Simulation summary

With HSE06, we obtain for a neutral H interstitial in LaRuGe in P4/nmm (24-atom cell, from the pure elements) (remark: doubtful: it includes the strain energy of another functional's geometry) an energy of formation of -0.64 eV.
Calculations on the neutral Se_W defect (site 2 of 2) in TaW2MoSe8 in Cm, monoclinic (vs. pure elements, 24 atoms/cell) with PET-OMat-S (machine-learned potential) (remark: doubtful: it includes the strain energy of another functional's geometry) yield an energy of formation of 3.81 eV.
With r2SCAN+SOC, we obtain for a neutral N vacancy in Zr4InN2 in Cmcm (28-atom cell, from the pure elements) (remark: doubtful: it includes the strain energy of another functional's geometry) an energy of formation of 4.29 eV.
Calculations on a neutral H interstitial in In3Al2NP4 in Cm (30-atom cell, from the pure elements) with PET-OMat-S (machine-learned potential) yield an energy of formation of -0.07 eV.
Calculations on the neutral V_Fe defect in ZrFeGa5 in P4/mmm, tetragonal (vs. pure elements, 28 atoms/cell) with r2SCAN yield an energy of formation of 0.36 eV.
Calculations on the neutral V_Zr defect in Hf5ZrN6 in R32, rhombohedral (vs. pure elements, 48 atoms/cell) with r2SCAN yield an energy of formation of 3.57 eV.
With PBEsol, we obtain for a neutral Ge vacancy (site 1 of 3) in SnGe3Si10 in R3m (42-atom cell, from the pure elements) an energy of formation of 3.19 eV.
With LDA, we obtain for the neutral V_Sr defect in SrY2Al9 in R-3m, rhombohedral (vs. pure elements, 48 atoms/cell) (remark: doubtful: it includes the strain energy of another functional's geometry) an energy of formation of 2.30 eV.